Computed values

α-cristobalite SiO2(101) surface with 4.9 single silanol groups per nm², band of the Si-O stretch of OH bonded to Si (mixed with the motion of the slab's own bonds; one mode per cell) at the reacting site after the step O-HfBr3* + H2S → O-HfBr2(SH)* + HBr (earlier: HfBr4 binds at O-H and loses Br as HBr), cell area 1.6 nm² | r²SCAN+rVV10 (remark: the product may have lower forms) | bond length averaged over the stretching bonds 1.615 angstrom | Cartesian interatomic force constant along the bond 28.2 eV/Å² | proportion of the band due to the named motion 71 %